Computed values

Within r2SCAN, the V_Zr–P complex in ZrN (space group Fm$\bar{3}$m, cubic) (P next to 1 N) is found to have a shortest P-N interatomic distance of 1.72 Å and a d(P–V_Zr) with the vacancy at the nearest ideal Zr site of 0.96 Å.